DFT results

Within HSE06, CuSiBO<sub>4</sub> in I-4, #82 is found to have a calculated energy gap of 3.6 eV.

Within r2SCAN+rVV10, SrGeAs<sub>2</sub> in I-42d, #122 is found to have a crystal density of 4.89 g/cc and an E<sub>coh</sub> of 3.70 eV/atom.

Pr2Ti2O5S2 in I4/mmm was studied in r²SCAN (remark: without LO-TO splitting), where its highest-frequency Γ mode without LO–TO splitting equals 889 cm-1.

Within r2SCAN+rVV10, Sr<sub>3</sub>Mn<sub>4</sub>Hg<sub>2</sub>P<sub>6</sub> in C2/m, #12 is found to have a highest hole effective mass in any crystal direction of 2.00 m_0, a vertical energy spacing from the valence band edge to the next band below of 0.03 eV, a minimum energy separation to the next conduction band for states near the CBM of 0.28 eV, a minimum VB1–VB2 splitting over states near the VBM of 0.00 eV, an abs(E<sub>c</sub>↑ − E<sub>c</sub>↓) of 0.00 eV and a splitting between the spin-up and spin-down valence band maxima of 0.00 eV.

Bi<sub>4</sub>Ti<sub>3</sub>O<sub>12</sub> (BIT) in Aea2, #41 was studied in r²SCAN, where its ΔE<sub>f</sub> equals -2.3 eV/atom.

Within r²SCAN, LaTiTaO<sub>6</sub> in P312, #149 is found to have a volume per atom of 14 Å^3/atom.

Zr(OH)<sub>2</sub>F<sub>2</sub>·5H<sub>2</sub>O in P2/c, #13 was studied in r2SCAN, of the electrons alone, at long wavelengths, where its optical birefringence equals 0.061 and its refractive index equals 1.551.

Within r²SCAN, Fe<sub>6</sub>CN<sub>2</sub> in C2/m, #12 is found to have a largest atomic magnetic moment of 2.53 μB, a saturation magnetization of 0.68 T, an abs(P(E<sub>F</sub>)) of 7 % and a min(E<sub>non</sub>-FM) − E<sub>FM</sub> of -42 meV per magnetic atom.

Within the Bethe-Salpeter equation (on r2SCAN's bands, from G0W0's gap), ilmenite-type lithium metatantalate (gap: G0W0) is found to have a calculated excitation energy of the lowest bright exciton (using the G0W0 quasiparticle gap) of 5.65 eV.

ZnBr<sub>3</sub>Cl in Pmma, #51 was studied in a fit to the RPA's screening (on r2SCAN's bands), where its range-separation parameter of the model dielectric function equals 1.19 Å⁻¹.

Within HSE06, LiAlGeO<sub>4</sub> in P6<sub>4</sub>22, #181 is found to have a calculated minimum direct band gap of 5.90 eV.

Within the learned potential PET-MAD, at its own relaxed structure and not DFT's, WRuB in Ima2 is found to have an equilibrium volume predicted by a machine-learned interatomic potential of 11.51 Å^3/atom, a MLFF-predicted E<sub>form</sub> after MLFF relaxation of -0.259 eV/atom and a MLIP energy above competing phases (MLIP-relaxed structures) of 53 meV per atom.